reconstructed a-Al2O3 surface with OH, recoil ejection of OH from the surface, individual trajectory after a 7.591 eV surface-normal kick toward the vacuum on OH as a whole, linked to the slab by 1 O–Al bond, its O located 0.41 Å below the uppermost atom, 1.11 nm² cell at 0 K / r2SCAN molecular dynamics (remark: a learned potential made the glass) / restoring force on OH at 5.96 fs 3.70 eV/Å / restoring force on OH at 12.73 fs 3.47 eV/Å / restoring force on OH at 20.79 fs 2.77 eV/Å / restoring force on OH at 29.79 fs 1.75 eV/Å / restoring force on OH at 43.29 fs 0.92 eV/Å / restoring force on OH at 58.29 fs 0.51 eV/Å